First-principles data

the amorphous Nb<sub>0.8</sub>Y<sub>0.2</sub>O<sub>2.3</sub>/WSe<sub>2</sub> monolayer interface was studied in dielectric-dependent PBE0 (remark: a learned potential made the glass; this method failed its lab check), where its calculated insulator gap equals 5.303 eV.

the amorphous Be<sub>0.8</sub>Hf<sub>0.2</sub>O<sub>1.2</sub>/InGaAs<sub>2</sub> interface was studied in dielectric-dependent PBE0 (remark: a learned potential made the glass; this method failed its lab check), where its calculated insulator gap equals 7.414 eV.

the amorphous Tm<sub>2</sub>O<sub>3</sub>/Si interface was studied in dielectric-dependent PBE0 (remark: a learned potential made the glass; this method failed its lab check; 4f levels left out), where its calculated insulator gap equals 5.656 eV.

amorphous Sc0.5Si0.5O1.5N0.17 on GaN was studied in dielectric-dependent PBE0 (remark: a learned potential made the glass), where its calculated insulator gap equals 6.576 eV.

the amorphous Si<sub>0.8</sub>Ge<sub>0.2</sub>O<sub>2</sub>/GaN interface was studied in dielectric-dependent PBE0 (remark: a learned potential made the glass), where its calculated insulator gap equals 8.889 eV.

amorphous Al0.8Ga0.2O1.5 on GaN was studied in dielectric-dependent PBE0 (remark: a learned potential made the glass), where its calculated insulator gap equals 6.601 eV.

the amorphous SiO<sub>1.22</sub>N<sub>0.52</sub>/MoSe<sub>2</sub> monolayer interface was studied in dielectric-dependent PBE0 (remark: a learned potential made the glass; this method failed its lab check), where its calculated insulator gap equals 6.575 eV.

Within dielectric-dependent PBE0, the amorphous SrO/GaN interface (remark: a learned potential made the glass) is found to have a calculated insulator gap of 4.125 eV.

Within dielectric-dependent PBE0, the amorphous Si<sub>0.8</sub>Ta<sub>0.2</sub>O<sub>2.1</sub>/InGaAs<sub>2</sub> interface (remark: a learned potential made the glass; this method failed its lab check) is found to have a calculated insulator gap of 8.244 eV.

the amorphous Hf<sub>0.8</sub>Al<sub>0.2</sub>O<sub>1.9</sub>/SiGe<sub>3</sub> interface was studied in dielectric-dependent PBE0 (remark: a learned potential made the glass; this method failed its lab check), where its calculated insulator gap equals 6.390 eV.

Within dielectric-dependent PBE0, the amorphous Zr<sub>0.7</sub>Si<sub>0.3</sub>O<sub>2</sub>/Si interface (remark: a learned potential made the glass; this method failed its lab check) is found to have a calculated insulator gap of 6.225 eV.

Within dielectric-dependent PBE0, the amorphous Al<sub>0.5</sub>Ta<sub>0.5</sub>O<sub>1.22</sub>N<sub>0.52</sub>/4H-SiC interface (remark: a learned potential made the glass) is found to have a calculated insulator gap of 4.478 eV.